Compound & Symmetry & Case & Functional & Remark & Result \\
\hline
single gas-phase pair of neutral Ar and Te atoms & - & lowest electronic state found, head-on collision, by centre-of-mass energy & scalar-relativistic LDA & not checked against measurements & distance of closest approach (at 1000 eV) 0.596 Å; distance of closest approach (at 3000 eV) 0.4023 Å \\
amorphous In-Ga-Zn oxide (In:Ga:Zn = 2:1:1) & - & Zn atom (neighbours O at 1.94, 1.98 and 1.98 Å; H at 1.61 Å; nearest metal Zn at 2.82 Å; 1.61 Å from the defect) at interstitial H (charge -1; as H on metal; nearest metals Zn at 1.6 Å, Zn at 1.7 Å, In at 2.6 Å, Ga at 2.9 Å and Zn at 3.2 Å) & LAK ΔSCF on r²SCAN geometries & not checked against measurements; a learned potential made the glass; usually not the lowest form at this charge; includes a lasting rearrangement of the glass; without the cell's charged background, about 0.2 eV higher per unit of positive charge & core-level Zn 2p binding-energy shift (relative to its element's mean in the defect-free film) 0.22 eV \\
the gas-phase reaction Al(CH3CH(CH2)CH3)2Cp → AlH(CH3CH(CH2)CH3)Cp + CH3C(CH2)CH3 & - & - & RPBE//PBE0-D3(BJ) & the same calculation in ωB97M-V missed its lab check & reaction enthalpy at 298 K 53.5 kJ/mol \\
bare (0001)-oriented cobalt surface & - & ordered monolayer of the amine C8H19N (R-NH2 → RNH2*, R = octyl), 3.81 molecules per nm², 1 per cell & rev-vdW-DF2 & this kind of calculation missed its lab check & monolayer thickness (from the uncoated surface's top atom to the molecules', not counting H) 8.4 Å \\
amorphous Ga2O3 & - & Ga atom (bonded to 4 O; 2.60 Å from the defect) at interstitial H (charge -1; as H on metal; nearest metals Ga at 1.6 Å, Ga at 2.2 Å, Ga at 2.5 Å, Ga at 2.6 Å and Ga at 3.2 Å) & LAK on r²SCAN geometries & such values missed their lab check; a learned potential made the glass; usually not the lowest form at this charge; includes a lasting rearrangement of the glass & quadrupole coupling C_Q of ⁷¹Ga -15.1 MHz \\
SiO₂(101) (α-cristobalite) with 4.9 F nm⁻² & - & reaction Si* + F* + Htfac(g) → Si(tfac)* + HF(g) (tfac = trifluoroacetylacetonate) at a top Si atom (originally bonded to 3 O and 1 F), 1.63 nm² cell & RPBE//r²SCAN+rVV10 & not checked against measurements & reaction energy of the ligand's uptake 1.37 eV \\
single oxygen vacancy co-decorated with H and F near the amorphous HfO₂/amorphous In₂O₃ heterointerface & - & 0.0 Å into the amorphous HfO2 from interface 1 & HISS & one site in one model; shallow levels aren't counted & stable charge across the gap of amorphous In2O3 2 e \\
NH₂/CoSi₂(110) with mixed Co/Si termination & - & - & optB88-vdW//rev-vdW-DF2 & the same calculation in rev-vdW-DF2 missed its lab check & formation energy (against NH3(g) and H2(g)) -1.06 eV \\
gas-phase reaction Al(CH3CH(CH2)CH3)2(acac) → Al(CH3C(O)CHC(CH2)O)(CH3CH(CH2)CH3) + CH3CH(CH3)CH3 & - & acac: acetylacetonate & transition-state theory on CCSD(T)//PBE0-D3(BJ) with Lindemann falloff & the same calculation in ωB97M-V missed its lab check on main-group rates & log10 of the rate constant in s⁻¹ (300 °C, in 100 Pa of N2) -7.9 \\
O at the Σ3 (112)[1-10] symmetric tilt grain boundary in fcc Cu & - & one solute atom per 0.63 nm² & RPBE & only its sign in r2SCAN was checked against measurements & Rice-Wang change in the work of separation per solute atom (negative if embrittling) (solute at its most stable site on either fracture surface) -1.31 eV \\
Ru2Si & Pnma & Ru-Si divacancy & RPBE & the same calculation in r2SCAN missed its lab check on diffusion in compounds; its lowest form is 2 × Ru vacancy plus Ru on Si's site; a lower path may exist & migration barrier (along a) 1.92 eV; activation energy of diffusion, formation plus migration (along a, stoichiometric crystal at 300 °C) 5.16 eV; migration barrier counted from the lowest metastable state on its path (along a) 1.54 eV; saddle-point energy relative to the unreconstructed defect (along a) 1.45 eV; migration barrier (along b) 1.87 eV; activation energy of diffusion, formation plus migration (along b, stoichiometric crystal at 300 °C) 5.11 eV \\
4H-SiC & - & H-C pair (Hᵢ–Cᵢ), 4H polytype, charge -1, C1 symmetry, local vibrational mode: the 3rd highest of 7 found about its light atoms, an asymmetric C-C-Si stretch & HSE06 at r²SCAN's lattice & further local modes may be missing & harmonic wavenumber 1368 cm-1 \\
reaction Al(iPr-amd)(CH3)2* → Al(iPr-amd)(CH3)* + CH3* on Al/Ni-terminated NiAl(110) & - & iPr-amd: N,N'-diisopropylacetamidinate & RPBE//rev-vdW-DF2 & the reactant is unbound in this method, so this means little & activation barrier from the adsorbed reactant 0.89 eV \\
gaseous AsO(OH)2⁺ & - & singlet, cation of: dihydroxooxoarsenic & ωB97X-D3(BJ) & - & Hirshfeld charge on the As atom 0.95 e; Hirshfeld charge on the lone O on the central As -0.21 e; Hirshfeld charge on each hydroxo ligand 0.13 e \\
isolated W adatom on W(110) biaxially stretched by 1.5% & - & - & transition-state theory on PBEsol with r²SCAN+rVV10's prefactor & not checked against measurements & rate per path of hopping in the easiest direction (25 °C) 3.9e-05 s⁻¹; rate per path of hopping in the easiest direction (100 °C) 0.085 s⁻¹; rate per path of hopping in the easiest direction (250 °C) 540 s⁻¹; rate per path of hopping in the easiest direction (400 °C) 69000 s⁻¹ \\
zincblende BP & No. 216 & interstitial N atom & r²SCAN & - & Bader charge of the N atom (defect charge +1) -2.31 e; Bader charge of the N atom (defect charge -1) -2.09 e \\
AlN in the NaCl (B1) structure with 12.5% zirconium on the metal sites and compensating metal vacancies on 4.17% of them & - & stress-free, one quasi-random Al40Zr6N48 cell & GGA-PBEsol & not checked against measurements & lattice constant a 4.142 Å \\
gas-phase dissociation AlCl(SMe)⁺ → AlCl + SMe⁺ & - & - & ωB97M-V//ωB97X-D3(BJ) & not checked against measurements & dissociation energy at 0 K 3.66 eV \\
wet-etch step in which aqueous OH⁻ cleaves the Si-Si bond of the Si(OSiH₃)₃-SiH₃ cluster representing the silicon underlying the native oxide & - & 3 further explicit waters, etchant at 1 mol/L, associative path & ωB97M-V/C-PCM//B3LYP-D4 & this method missed its lab check; the change with temperature is unreliable & log10 of the Eyring rate per bond in s⁻¹ (80 °C, 1 mol/L of etchant) 4.2 \\
O at the coincidence interface of Cu(111) with N-terminated WC-type TaN(0001) & - & one solute atom per 0.66 nm², matched at 4:3 surface cells, rotated by 30°, TaN strained by -0.6% and -0.6% & r²SCAN & this method missed its lab check; an idealized interface, with no sites tried inside the TaN; the fracture surfaces are metastable; the host has moments that may be an artifact & Rice-Wang change in the work of separation per solute atom (negative if embrittling) (solute on the Cu fracture surface) -1.62 eV; change in the work of separation per area (solute on the Cu fracture surface) -0.39 J/m² \\
Rh(SiH₃)(CO)₂⁻ formation from gaseous Rh(SiH₃)(CO)₃ by electron-induced dipolar dissociation with loss of CO⁺ & - & - & PBE0-D3(BJ)//ωB97X-D3(BJ) & not checked against measurements & thermochemical threshold energy at 0 K 13.76 eV \\
SiO2 on Si0.5Ge0.5(001) strained to Si & - & Si dangling bond (backed by two Si and one Ge, a model of the Pb1 centre) near the interface, 1.0 Å into the Si0.5Ge0.5 from interface 1, total charge 0, reaction: Si-H → bare Si + H in a nearby bond & HSE06 + transition-state theory with a kT/h prefactor & one path at one site in one model; this method missed its lab check & log10 of the zero-point-corrected forward rate per second (at 125 °C) -19.8; log10 of the zero-point-corrected forward rate per second (at 400 °C) -6.2; log10 of the zero-point-corrected reverse rate per second (at 125 °C) 5.2; log10 of the zero-point-corrected reverse rate per second (at 400 °C) 8.6 \\
amorphous InGaZnO4 (cooled at 3 K/ps) & - & O atom (of a hydroxyl; neighbours Zn at 1.97 Å (which has 4 O), In at 2.12 Å (6 O); H at 0.971 Å; 0.97 Å from the defect) at interstitial H (charge +1; as a hydroxyl; nearest metals Zn at 2.4 Å, In at 2.7 Å, Zn at 2.9 Å, Ga at 3.0 Å and Zn at 3.0 Å) & HSE06 ΔSCF on r²SCAN geometries & a learned potential made the glass; includes a lasting rearrangement of the glass; without the cell's charged background, about 0.2 eV higher per unit of positive charge & core-level O 1s binding-energy shift (relative to its element's mean in the defect-free film) 1.14 eV \\
gaseous Li8(OtBu)8 in the saturated vapor over solid Li8(OtBu)8 & - & molecular crystal, space group I-4, 1 formula unit per primitive cell & PBE0-D4//rev-vdW-DF2 & the same calculation in rev-vdW-DF2 missed its lab check on differences between like compounds; melting and decomposition are ignored; this method overstates metal-organics' vapor pressures, on average over tenfold; the crystal's structure is less sure, from a coarse mesh & mole fraction (at the temperature where the vapor pressure is 1 Torr) 1 \\
gas-phase dissociation AlCl2(hfac)⁻ → AlCl(hfac)⁻ + Cl & - & hfac: hexafluoroacetylacetonato & ωB97M-V//ωB97X-D3(BJ) & not checked against measurements; a ground state's spin is unsure & dissociation energy at 0 K 5.70 eV \\
unimolecular decomposition GeCl(OH)⁻ → OH + GeCl⁻ in vacuum & - & - & ωB97M-V//ωB97X-D3(BJ) & not checked against measurements & dissociation energy at 0 K 3.96 eV \\
wurtzite GaN with Sc on 29.2% of the cation sites & - & stress-free, one quasi-random Ga34Sc14N48 cell & r²SCAN & not checked against measurements & longitudinal sound speed along c at open circuit 7.29 km/s \\
NH₂/NH-terminated β-Si₃N₄(0001) with 6.0 NH₂ nm⁻² and 6.0 NH nm⁻² & - & surface N atom (bonded to H and Si, and to Hf of the adsorbate; accepting an H bond from N; 0.1 Å above the adsorbate-free surface's top heavy atom) beside the adsorbed product of the step N-H* + Hf(NEt2)4 → N-Hf(NEt2)3* + HNEt2, coverage 0.67 per nm² & PBEsol ΔSCF on r²SCAN+rVV10 geometries & its lab check passed, but had no case like this; the product may have lower forms & core-level N 1s binding energy (from the vacuum level of the adsorbate-free surface, calibrated to one measured line) 400.50 eV; core-level N 1s binding-energy shift (relative to the substrate's own line) -0.05 eV \\
electron ionization of gaseous IrF₂(NH₂) with neutral loss of IrF₂ to leave NH₂⁺ and 2 free electrons & - & - & r²SCAN-D4//ωB97X-D3(BJ) & not checked against measurements & thermochemical threshold energy at 0 K 14.02 eV \\
baddeleyite-type HfO₂ & - & H-Sr pair (Hᵢ–Sr(Hf)), net spin 1 μB at charge -2 and 0 μB at charge -3 & HSE & one charge is never the lowest (negative U); the pair isn't bound at some charges & transition level above valence band (-2/-3) 2.82 eV; transition level below conduction band (-2/-3) 2.90 eV \\
a-Al₂O₃ with a surface OH coverage of 7.2 per nm² & - & MoCl5 adsorbed on a full inhibitor layer of methanethiol (bound by MeSH + OH* → CH3S* + H2O; 4.5 per nm²), 1.11 nm² cell & transition-state theory on rev-vdW-DF2//r²SCAN+rVV10 & not checked against measurements; one patch of a glass that a learned potential made; the slab has a lower form; with estimated vibrations & Arrhenius activation energy of molecular desorption (400 °C) 1.32 eV; log10 of the rate constant of molecular desorption in s⁻¹ (250 °C) 6.7; log10 of the rate constant of molecular desorption in s⁻¹ (400 °C) 9.6; log10 of the rate constant of molecular desorption in s⁻¹ (550 °C) 11.4 \\
Al-doped rutile TiO₂ with 2 Al replacing Ti and 1 O vacancy per 8 formula units & - & lowest arrangement found, (101) film clamped to the lattice of IrO2, space group P1, the ideal rutile cell's axes & r²SCAN+rVV10 & not checked against measurements & lattice constant a 4.589 Å; lattice constant b 4.474 Å; lattice constant c 2.958 Å; volume per formula unit 30.36 Å³; largest deviation of a cell angle from 90° 1.7 degrees \\